crystal  symmetry  case  method  remark  result
HfZr2BC  C2/c  -  vdW-DF3-opt1  -  DOS within ~0.4 eV of EF 0.548 states/eV per atom; HfZr2C2–HfZr2B2 mixing energy (Immm endmembers as reference) -1.431 meV atom⁻¹
SrZn2Al2  Fmmm  -  HSE06  -  DOS within ~0.4 eV of EF 0.338 states/eV per atom
L12 CrPd3  Pm-3m  -1% uniaxial strain along [001]  MS0  -  DOS within ~0.4 eV of EF 1.034 states/eV per atom; max. atomic spin moment ms 3.347 μ_B; E_strain 0.481 meV atom⁻¹; uniaxial tensile stress (negative in compression) -1.134 GPa
NbWRu6Si4  I4/mmm  -  HSE06  -  DOS within ~0.4 eV of EF 0.346 states/eV per atom; highest zone-center phonon frequency of the computed cell 436.5 1/cm
Mn2AuC  C2/m  -  PBEsol  -  DOS within ~0.4 eV of EF 0.715 states/eV per atom; spin polarization near the Fermi level -3.13 %; max. atomic spin moment ms 2.218 μ_B
Ta2VN3  P-62c  -  r2SCAN-L  -  DOS within ~0.4 eV of EF 0.245 states/eV per atom
WAlS4  P21/c  -  r2SCAN  -  DOS within ~0.4 eV of EF 0.411 states/eV per atom; Voigt–Reuss–Hill shear modulus 56.07 GPa; isotropic Young's modulus in the Voigt–Reuss–Hill (VRH) scheme 135.8 GPa; highest zone-center phonon frequency of the computed cell 454.4 1/cm; VRH Poisson's ratio 0.211; vL (polycrystal) 5.485 km s⁻¹
ordered Zr2.5Ti0.5Sn  I4/mmm  -  PBEsol  -  DOS within ~0.4 eV of EF 1.257 states/eV per atom; Voigt–Reuss–Hill shear modulus 31.56 GPa; isotropic Young's modulus in the Voigt–Reuss–Hill (VRH) scheme 86.42 GPa; highest zone-center phonon frequency of the computed cell 212.8 1/cm; Ti3Sn–Zr3Sn mixing energy (Pm-3m endmembers as reference) 17.20 meV atom⁻¹; VRH Poisson's ratio 0.369
Ca2Pd2Ru2SiGe3  C2  -  r2SCAN  -  DOS within ~0.4 eV of EF 0.377 states/eV per atom; highest zone-center phonon frequency of the computed cell 353.8 1/cm; CaPdRuGe2–CaPdRuSi2 mixing energy (I-4m2 endmembers as reference) -1.632 meV atom⁻¹
Mg2CaBN3  P63/mmc  -  PBEsol  -  DOS within ~0.4 eV of EF 0.204 states/eV per atom
Fe3N2  I4/mmm  +0.75% uniaxial strain along [100]  PBEsol+SOC  not the ground state  DOS within ~0.4 eV of EF 1.170 states/eV per atom; max. atomic spin moment ms 2.543 μ_B; maximum magnitude of the site-projected orbital moment 0.068 μ_B
AgGeSb  P213  -  LDA  doubtful  DOS within ~0.4 eV of EF 0.522 states/eV per atom
PtSSe  P2/m  -  HSE06+D3(BJ)  doubtful: it relaxed to a cell whose proportions differ from the given one's by over 8%  DOS within ~0.4 eV of EF 0.114 states/eV per atom
Ag4Se3S  Pm  -  PBEsol  -  DOS within ~0.4 eV of EF 0.394 states/eV per atom; highest zone-center phonon frequency of the computed cell 262.8 1/cm
TiZn  Pmma  on the lattice of TiAl  r2SCAN  -  DOS within ~0.4 eV of EF 0.905 states/eV per atom; free-carrier plasma energy averaged over all directions 3.459 eV; orientation-averaged ρλ product 13.01 10⁻¹⁶ Ω m²
Hf10ZnCd  I4/mmm  -  PBEsol  -  DOS within ~0.4 eV of EF 1.104 states/eV per atom; Voigt–Reuss–Hill shear modulus 45.16 GPa; isotropic Young's modulus in the Voigt–Reuss–Hill (VRH) scheme 118.9 GPa; highest zone-center phonon frequency of the computed cell 155.3 1/cm; Hf5Zn–Hf5Cd mixing energy (P4/mmm endmembers as reference) 14.45 meV atom⁻¹; VRH Poisson's ratio 0.316